First-principles data

Calculations on Zr$_3$O$_5$Se [R-3m] with r2SCAN+rVV10 yield a formation energy of -3.4 eV/atom.
Calculations on PtAu$_2$ZrO$_5$ [P-1] with r2SCAN meta-GGA yield a formation energy of -1.4 eV/atom.
Calculations on Sr$_2$LaSi [C2/c] with r2SCAN meta-GGA yield a formation energy of -0.4 eV/atom.
Calculations on YB$_3$O$_6$ [P-1] with r2SCAN+rVV10 yield a formation energy of -3.0 eV/atom.
With r2SCAN meta-GGA, we obtain for U$_2$Co$_2$Al [Immm] a formation energy of -0.1 eV/atom.
Calculations on WMoO5 [P-1] with r2SCAN+rVV10 yield a formation energy of -2.2 eV/atom.
With r2SCAN meta-GGA, we obtain for BaPdAl$_2$O$_5$ [C222$_1$] a formation energy of -2.6 eV/atom.
Calculations on β-V$_2$O$_5$ [P2$_1$/m] with r2SCAN+rVV10 yield a formation energy of -2.5 eV/atom. Experimentally, V2O5 (Pmmn) has a formation enthalpy of -2.3033 eV/atom (298 K).
Calculations on Ba$_4$IrO$_6$(O$_2$) [P2$_1$/m] with r2SCAN meta-GGA yield a formation energy of -2.2 eV/atom.
Calculations on Lu2SnO4 [I4/m] with r2SCAN+rVV10 yield a formation energy of -3.1 eV/atom.
Calculations on Ca$_2$TiF$_6$ [Pmmn] with r2SCAN+U yield a formation energy of -4.0 eV/atom.
Calculations on Sr$_5$CoP$_4$ [P2$_1$] with r2SCAN meta-GGA yield a formation energy of -1.0 eV/atom.
Calculations on Ba$_2$Ge$_2$Bi [P2$_1$/m] with r2SCAN meta-GGA yield a formation energy of -0.7 eV/atom.
Calculations on Y$_4$B$_3$ [P-3m1] with r2SCAN meta-GGA yield a formation energy of -0.4 eV/atom.
With r2SCAN meta-GGA, we obtain for YScO2(O2) [P-1] a formation energy of -3.2 eV/atom.
With r2SCAN meta-GGA, we obtain for PtAu$_2$MoO$_6$ [P2$_1$/m] a formation energy of -1.0 eV/atom.
Calculations on Ti3Cr2PdGe3 [Amm2] with r2SCAN meta-GGA yield a formation energy of -0.5 eV/atom.
With r2SCAN meta-GGA, we obtain for Zr$_6$ZnO [P-1] a formation energy of -0.8 eV/atom.
Calculations on La$_2$ZnNiS$_5$ [Pnma] with r2SCAN+rVV10 yield a formation energy of -1.7 eV/atom.
Calculations on Tl$_2$MoO$_6$ [P2$_1$/c] with r2SCAN meta-GGA yield a formation energy of -1.3 eV/atom.
Calculations on La$_2$HfO$_2$(AsO$_4$)$_2$ [Pbcn] (no spin) with r2SCAN+rVV10 yield a formation energy of -2.9 eV/atom.
With HSE06 hybrid DFT, we obtain for TiGeMoO6 [P-1] a formation energy of -2.2 eV/atom.
With r2SCAN+U, we obtain for HfTi$_3$O$_5$ [Pm] a formation energy of -2.9 eV/atom.
With r2SCAN+rVV10, we obtain for CsPbVSe$_4$ [P2$_1$2$_1$2$_1$] a formation energy of -0.9 eV/atom.